Nb–O bond cleavage in NbO(OH)2-ONbO(OH)2 (a cluster model of Nb2O5) by H3PO4 in aqueous solution, 3 further explicit waters, etchant at 1 mol/L, a path on which the metal first binds the new group | ωB97M-V/SMD//B3LYP-D4 (remark: this method missed its lab check; the metal has fewer neighbors than in many solids, so may react far more easily than its film; the metal may hold too few waters; ωB97M-V's barriers on metals are below measured ones; forms with a further bridge, which can be much lower, were left out) | per-bond log10 TST rate (rate in s⁻¹) for 1 M etchant at T = 25 °C: 5.9
B substituted at the Ta position in non-crystalline Ru37Ta37N26, mean over sites | r2SCAN (remark: not checked against measurements; a learned potential made the glass; some hops differ from the host atom's; only 1 site gave a value; sites were chosen for an easy hop of the host's atom) | attractive interaction energy with a neighbouring Ta vacancy (negative if repulsive): 0.62 eV | vacancy-assisted diffusion activation energy measured from the Ta self-diffusion value (difference of migration barriers, less the binding to the vacancy): -1.78 eV
clean m-HfO2(001), Cl atom (bonded to Si; Cl-Si 2.03 Å; one of 2 alike) of intact adsorbed Si2Cl6, coverage 0.95 per nm² | r2SCAN ΔSCF on r2SCAN+rVV10 geometries (remark: its lab check passed, but had no case like this; the surface is metastable, as it has a lower form; at best metastable, as a reacted form is lower) | binding energy Eb of the chlorine 2p3/2 level with respect to the vacuum level of the surface without adsorbates (calibrated to one measured line): 204.91 eV
2H-aluminium nitride, nearest-neighbor C_{N}–Vac_{Al} pair, net spin 1 μB at charge +1 and 0 μB at charge 0, in a metastable form at charge +1 | DD-r2SCAN (remark: it has rearranged away from the named sites; one charge is never the lowest (negative U); the same atoms are lower as another defect; the carrier moves to other atoms on the way, and a lower barrier may exist; such barriers missed their lab check, and real ones can be far lower) | Marcus-theory energy barrier to hole capture, initial charge 0: 0.67 eV
Hf0.25Zr0.75O2:Al (12.5 cat%) in the monoclinic P21/c phase with compensating V_O on 3.12% of sites, stress-free, one quasi-random Zr21Hf7Al4O62 cell | r2SCAN+rVV10 (remark: not checked against measurements; a more distorted form of the stress-free polar phase is lower) | relative energy (polar Pca2_1 phase = 0): -42.2 meV per formula unit
platinum (Pt) (Fm-3m), substitutional Mo (Pt site) at the 1/2⟨110⟩ dislocation of 60° character, Burgers vector 1/2⟨110⟩, line along ⟨110⟩, glide plane (111), one defect per 8.3 Å of line | r2SCAN on PBEsol geometries (remark: this method missed its lab check in other metals; only the best place tried, as it's hardly bound or is repelled) | Eb to the dislocation, positive if attractive: -0.04 eV
amorphous In-Ga mixed oxide with a molar In-to-Ga ratio of 1:5, Ga atom (neighbours O at 1.78, 1.84, 1.88 and 1.95 Å; nearest metal Ga at 2.76 Å; 2.45 Å from the defect) at an O vacancy (charge +2; the missing O was bonded to 1 In and 2 Ga; nearest metals Ga at 2.1 Å, Ga at 2.4 Å, In at 2.5 Å, Ga at 3.6 Å and Ga at 3.6 Å) | HSE06 ΔSCF on r2SCAN geometries (remark: not checked against measurements; a learned potential made the glass; includes a lasting rearrangement of the glass; without the cell's charged background, about 0.2 eV higher per unit of positive charge) | Ga 2p chemical shift in binding energy, referenced to the average of all Ga sites in the defect-free film: 0.62 eV
H_i in a-In-Sn-O (In:Sn = 5:1), mean over sites | HSE06 (relaxed in HSE06) + transition-state theory with r2SCAN prefactors (remark: a learned potential made the glass; not checked against measurements; in r2SCAN it would probably ionise first at most sites; a larger cell would probably lower r2SCAN's barrier at some sites) | log10 hopping rate [s⁻¹], easiest (lowest-Ea) H hop among metals, charge -1, 100 °C: 2.4 | log10 hopping rate [s⁻¹], easiest (lowest-Ea) H hop among metals, charge -1, 250 °C: 5.6 | log10 hopping rate [s⁻¹], easiest (lowest-Ea) H hop among metals, charge -1, 400 °C: 7.4
alpha-germanium, nearest-neighbor Al_{Ge}–Sb_{Ge} pair, at the measured lattice, charge 0, C3v symmetry, local vibrational mode: the highest of 2, 2-fold degenerate | r2SCAN | harmonic vibrational frequency: 392 cm-1 | harmonic vibrational frequency (64-site supercell, single k-point): 397 cm-1
interstitial H near the GeO2/Ge(001) interface, 5.0 Å into the amorphous GeO2 from interface 1, bonded to 1 O at charge +1, bonded to 1 O at charge -1 | TASK (remark: one site in one model; a metastable level in HSE06; the H stays a proton, with its electrons on the stack's own atoms; not converged with the cell's size; its depth differs with its charge; the same calculation in HSE06 missed its lab check) | thermodynamic charge-state transition energy (+1/0) from the top of the germanium valence band: 0.04 eV
gaseous BH2(NHMe), name: (methylamino)borane | binary-encounter-Bethe (BEB) theory on G0W0 levels//ωB97X-D3(BJ) (remark: not checked against measurements) | total electron-impact ionization cross section at 100 eV: 7.87 Å² | total electron-impact ionization cross section at 200 eV: 6.21 Å² | total electron-impact ionization cross section at 500 eV: 3.63 Å² | total electron-impact ionization cross section at 1000 eV: 2.19 Å²
solid C2H9B3Cl2N4 (SMILES CN(C)B1NB(Cl)NB(Cl)N1), molecular crystal, space group P-1, 4 formula units per primitive cell | rev-vdW-DF2 (remark: this method missed its lab check on differences between like compounds; probably too high, as the crystal has no thermal expansion or disorder; a very soft mode may overstate the entropy and pressure) | Δ_subS at 298 K and 1 bar: 204 J/(mol K)